Simulation summary

| formula | space group | case | functional | result |
|---|---|---|---|---|
| YPtSbO6 | P312 | - | PBEsol | formation energy per atom -1.84 eV atom⁻¹ |
| Lu7BiMo4O24 | P1 | (21-1) surface | r2SCAN+U | E_surf 0.89 J/m^2 |